Simulation summary

At the RPBE//rev-vdW-DF2 level, the reaction Si2H6* → SiH3SiH2* + H* on Mo/Si-terminated tetragonal MoSi2(110) (remark: not checked against measurements; an adsorbate has partly split) shows a reaction energy for separately adsorbed reactants and products of -0.19 eV.
At the transition-state theory on ωB97M(2)//PBE0-D3(BJ) level, the gas-phase reaction SEt2 → SHEt + C2H4 (remark: not checked against measurements) shows a log10[k∞(200 °C)/s⁻¹] of -18.0, a log10[k∞(300 °C)/s⁻¹] of -12.4 and a log10[k∞(400 °C)/s⁻¹] of -8.4.
According to GGA-PBEsol, randomly distributed substitutional B on C sites in tungsten carbide (P-6m2) (2.9 per 100 lattice sites, or 6% of the C sites) has a density of states at the Fermi level of 0.21 states/(eV atom).
According to rev-vdW-DF2, CH-precovered Ru(0001) (7.9 CH per nm²) with adsorbed CNC(CH₂)NC (1.02 nm² cell) (remark: the layer rearranges into a lower form than its reference; the layer has a lower arrangement that the search missed) has a shortest interfacial C–Ru bond, adsorbate C to surface Ru of 2.00 Å, a shortest interfacial N–Ru bond, adsorbate N to surface Ru of 2.19 Å, a largest C-N bond length inside the adsorbate of 1.40 Å, a C–C bond distance in the adsorbate of 1.45 Å and a d(C–H) in the adsorbate of 1.09 Å.
At the HSE06-D3(BJ)//r2SCAN+rVV10 level, the reaction Y* + 3 F* + Hhfac(g) → Y vacancy + YF2(hfac)(g) + HF(g) at a top Y atom (originally bonded to 3 O and 3 F) on fluorinated (111) surface of cubic bixbyite Y₂O₃, 3.1 F atoms/nm² (1.94 nm² cell) (remark: r2SCAN+rVV10 missed its lab check on which materials etch) shows an overall ΔE per removed atom of 7.71 eV.
At the r2SCAN+rVV10 level, tetrakis(tert-butoxo)hafnium adsorbed on a full inhibitor layer of bis(dimethylamino)dimethylsilane (bound by SiMe2(NMe2)2 + H* → SiC4H12N* + C2H7N; 2.1 per nm²), less one molecule per cell, on a-SiO₂ with a surface OH coverage of 4.1 per nm² (1.45 nm² cell) (remark: not checked against measurements; crowded by its periodic images; one patch of a glass that a learned potential made; the reference layer relaxed to a lower form; the slab has a lower form) shows an energy of molecular adsorption, with negative values meaning bound of -1.07 eV.
At the ωB97M-V/C-PCM//B3LYP-D4 level, the oxidation of Ge(SiH₃)(OH)₂-SiH₃ (cluster representation of SiGe) at its Ge–Si bond by the aqueous H₂O₂/H₃O⁺ system (3 further explicit waters, etchant at 1 mol/L, its parts already together, multistep oxidation) (remark: this method missed its lab check; ωB97M-V's barriers for Ge and SiGe are far above those from measured etch rates) shows a ΔG‡ at 25 °C (maximum rise in G from the reactants or any prior minimum) of 79.5 kJ mol⁻¹ and a per-bond log10 TST rate (rate in s⁻¹) for 1 M preassociated etchant at T = 25 °C of -1.1.
At the ωB97X-D3(BJ) level, gaseous Mo(OH)4⁺ (doublet, cation of: tetrahydroxomolybdenum) shows a vibrational zero-point energy of 1.473 eV.
According to rev-vdW-DF2, the band of the symmetric C-H stretch of CH2 bonded to C and Zn (one mode per cell) at the reacting site after the step O-H* + ZnEt2 → O-ZnEt* + C2H6 on hydroxylated monoclinic HfO₂(-111) slab carrying 2.3 bridging and 2.3 terminal OH groups per square nanometer (1.3 nm² cell) (remark: the product may have lower forms) has a mean internuclear distance r of the bonds taking part in the stretch of 1.104 Å.
At the PBEsol + harmonic transition-state theory on rescaled r2SCAN geometries and vibrations level, migration of the O interstitial in titanium disilicide (Cmcm) (in the fastest direction, along [001], under 1 bar each of H2O and H2, as if the solution stayed dilute and no compound formed) (remark: not checked against measurements; reaching this path from the most stable site may cost more) shows a log10 P (permeability in atoms/m/s, T = 100 °C) of -13.0, a log10 P (permeability in atoms/m/s, T = 400 °C) of 1.8 and a log10 P (permeability in atoms/m/s, T = 800 °C) of 8.8.
At the r2SCAN on r2SCAN+rVV10 geometries level, a free-standing (100) film of 8 cation layers cut from rock salt (Fm-3m) MgO (2×2 cell, with 1 NH3 taken up on each face per 35 Å² cell) (remark: not checked against measurements) shows a specific surface energy (mean of both faces, relative to the crystal and free NH3 at 0 K) of 0.87 J/m2, an energy relative to the bulk rock salt (Fm-3m) phase and free NH3 at 0 K of 119.0 meV per cation and a binding energy per adsorbed NH₃ relative to the pristine film (negative for favorable binding) of -0.496 eV.
At the LAK on r2SCAN geometries level, a Ga atom (with a share of the trapped electrons; neighbours O at 1.89, 1.95 and 2.02 Å; nearest metal Zn at 2.52 Å; 1.55 Å from the defect) at an O vacancy (charge 0; the missing O was bonded to 1 Ga and 3 Zn; nearest metals Zn at 1.5 Å, Ga at 1.5 Å, Zn at 2.0 Å, Zn at 2.3 Å and Zn at 3.4 Å) in amorphous oxide with a metal composition of In:Ga:Zn = 1:3:6 (remark: such values missed their lab check; a learned potential made the glass) shows a ⁷¹Ga quadrupole coupling C_Q (eQV_zz/h) of -19.1 MHz and an EFG asymmetry parameter η of 0.36.
According to r²SCAN, an O atom (bonded to 2 In and 1 Ga; to 1 In and 2 Ga without the defect; 3.32 Å from the defect) at interstitial H (charge -1; as a hydroxyl; nearest metals Zn at 2.5 Å, In at 2.6 Å, In at 2.6 Å, Zn at 2.9 Å and Ga at 3.0 Å) in amorphous oxide with a metal composition of In:Ga:Zn = 2:2:1 (remark: such values missed their lab check; a learned potential made the glass; metals trap two of the electrons, and in HSE06 such forms are almost never as stable as charge +1; includes a lasting rearrangement of the glass; the sign means little, as η is near 1) has an oxygen-17 quadrupolar coupling C_Q of 4.28 MHz and an EFG asymmetry parameter η of 0.93.
At the HSE06 on r2SCAN+rVV10 geometries level, monoclinic (P21/c) ZrO2 with Ba on 3.12% of the cation sites and compensating vacancies on 1.56% of the O sites (clamped to the polar phase's (111) plane at +2% biaxial strain, in its own lowest orientation, one quasi-random Zr31BaO63 cell) (remark: not checked against measurements) shows an energy relative to the polar orthorhombic Pca2_1 film of -10.9 meV per formula unit.
At the ωB97M-V/SMD//B3LYP-D4 level, the sixth intermediate in the aqueous cleavage of the Si-O bond of Si(NH2)2(OH)-OSiH3 (a cluster model of silicon oxynitride) by water (helped by H3PO4) (3 further explicit waters, etchant at 1 mol/L, associative path; at this point: adduct) shows a WBI of the Si–O bond to the leaving group of 0.60, an IAO charge on the central Si atom of 1.79 e and a q_IAO(leaving O) of -1.03 e.
At the GGA-PBEsol level, Cr on Ta's site in theta-TaN (P-6m2) (remark: not checked against measurements) shows a lowest principal value of the force dipole tensor (positive when it dilates the crystal) of -14.6 eV, a median of the three elastic dipole tensor eigenvalues (positive when the crystal tends to expand) of -9.2 eV and a largest principal value of the elastic dipole tensor (positive for lattice expansion) of -9.2 eV.